Computed values

Q: What does LDA give for GaInAsSb (space group R3m, rhombohedral) (-1% biaxial strain in the (0001) plane)?
A: The cell volume per atom is 27.4 Å³/atom.

Q: What does PBE+D3(BJ) give for AlBNAs (space group P-6m2, hexagonal)?
A: The hole effective mass mh* harmonically averaged over directions is 0.154 m₀.

Task: estimate the GW (G0W0 from PBEsol) result for AlInO3 (space group P63/mmc, hexagonal) (at 4.5 GPa).
Answer: calculated electronic band gap 4.31 eV

Task: estimate the r²SCAN result for GaCuSiO4 (space group Cc, monoclinic) (+3% biaxial strain in the (001) plane).
Answer: lowest ω_opt(Γ) (< 0 if imaginary) 81.87 cm-1

Task: estimate the PBE+D3(BJ) result for W2S3Te (space group Imm2) (+1% uniaxial strain along [100]).
Answer: CBM effective mass 0.43 m₀

Q: What does rigid-ion Morse (force field) give for Mg3Zn2O5 (space group R-3m)?
A: The bulk elastic modulus is 177 GPa.

Task: estimate the PET-MAD-S 1.6 (machine-learned potential) result for SnSiC2 (space group P3m1, trigonal).
Answer: formation energy 0.37 eV per atom

Q: What does GGA-PBE give for Mo2S3Se (space group Cm, monoclinic)?
A: The calculated direct band gap is 1.452 eV.

Q: What does PBE+U give for Fe4La8O17 (space group C2, monoclinic)?
A: The formation energy is -3.13 eV per atom.

Q: What does GGA-PBE give for Zn2Cd2SeTe3 (space group R3m) (-1.2% biaxial strain in the (0001) plane)?
A: The calculated direct band gap is 0.416 eV.

Q: What does r²SCAN give for MgHg3Te4 (space group Pm)?
A: The cell volume per atom is 35.1 Å³/atom.

Q: What does MACE-MPA-0 (machine-learned potential) give for WHfO4 (space group P21/c, monoclinic) (+0.5% uniaxial strain along [010])?
A: The energy relative to the unstrained structure is 0.073 meV/atom and the applied uniaxial stress (σ > 0 for tension) is 0.345 GPa.

Task: estimate the PBE+D3(BJ) result for SnMgO2 (space group P4mm, tetragonal).
Answer: calculated electronic band gap 1.46 eV

Task: estimate the MEAM (force field) result for wurtzite AlN (space group P63mc, hexagonal) (+1% biaxial strain in the (10-10) plane).
Answer: energy relative to the unstrained structure 1.944 meV/atom and mean biaxial stress (tension positive) 2.964 GPa

Q: What does HSE06@PBE give for InY2N3 (space group C2/c, monoclinic)?
A: The calculated electronic band gap is 2.43 eV.

Q: What does GGA-PBE give for MnCu3 (space group Cmmm) (-1.5% uniaxial strain along [010]) (remark: not the ground state)?
A: The net magnetic moment μ is 0.91 μB per atom.

Q: What does PBE+D3 give for cubic perovskite PbCsCl3?
A: The formation energy is -1.72 eV per atom.

Task: estimate the SevenNet-l3i5 (machine-learned potential) result for Sn3Cu5 (space group P-6m2, hexagonal) (remark: without LO-TO splitting).
Answer: top zone-centre optical mode 224 cm-1

Task: estimate the HSEsol result for a freestanding sheet of SnHfSe4.
Answer: ionization potential (IP) 6.45 eV

Task: estimate the HSE06@PBE result for BiRbO2 (space group R-3m, rhombohedral).
Answer: calculated electronic band gap 1.77 eV

Task: estimate the TPSS result for Sn5Au2 (space group I4/mmm, tetragonal) (at 8 GPa).
Answer: cell volume per atom 21.7 Å³/atom

Task: estimate the SevenNet-l3i5 (machine-learned potential) result for Na4H3F (space group P4/mmm, tetragonal) (+1.5% shear strain between [110] and [001]).
Answer: energy relative to the unstrained structure 0.183 meV/atom and τ_shear 0.282 GPa

Q: What does LDA give for Cr4NiMgO8 (space group F-43m, cubic) (+1.2% biaxial strain in the (111) plane)?
A: The largest single-site spin moment (m_max) is 2.666 Bohr magnetons.

Q: What does r2SCAN+rVV10 give for Bi2AlGa (space group P-4m2, tetragonal) (remark: doubtful)?
A: The shear modulus (VRH average) is 20.87 GPa, the Hill-averaged Young's modulus is 54.32 GPa, the elastic constant C11 is 78.02 GPa, the elastic constant C12 is 22.59 GPa, the elastic constant C13 is 35.93 GPa and the elastic constant C33 is 65.49 GPa.